Computed values

HSE06 predicts that the (1 0 0) face of Cs$_{2}$AgBiCl$_{6}$ [I4/m, No. 87] (7.5-Å-thick slab) (remark: doubtful: it includes the strain energy of another functional's geometry) has a surface energy γ of 0.18 J/m^2.

PBEsol gives the (1 1 0) face of Pb$_{2}$Sn$_{2}$SSe$_{3}$ [P4mm, No. 99] (9.0-Å-thick slab) a surface energy γ of 0.29 J/m^2.

rev-vdW-DF2 predicts that the (10$\bar{1}$1) face of Ag$_{3}$CuIn$_{3}$ [P6$_{3}$/mmc, No. 194] (7.6-Å-thick slab) (remark: doubtful: it includes the strain energy of another functional's geometry) has a surface energy γ of 0.83 J/m^2.

r2SCAN+rVV10 gives the (1 0 0) face of YNiSiN [P4/nmm, No. 129] (9.0-Å-thick slab) a surface energy γ of 2.09 J/m^2.

PBEsol predicts that the (1 1 0) face of CuZn$_{3}$Ga [Cmcm, No. 63] (8.1-Å-thick slab) has a surface energy γ of 1.08 J/m^2.

r2SCAN gives the (0 1 0) face of TiSi [Cmcm, No. 63] (14.0-Å-thick slab) a surface energy γ of 2.05 J/m^2.

PET-MAD-S 1.6 (machine-learned potential) predicts that the (11$\bar{2}$0) face of Cd$_{3}$Zn$_{2}$SeTe$_{4}$ [R3m, No. 160] (4.4-Å-thick slab) has a surface energy γ of 0.25 J/m^2.

WC predicts that the (0 1 0) face of YAsSe [Pnma, No. 62] (7.7-Å-thick slab) (remark: doubtful: it includes the strain energy of another functional's geometry) has a surface energy γ of 0.98 J/m^2.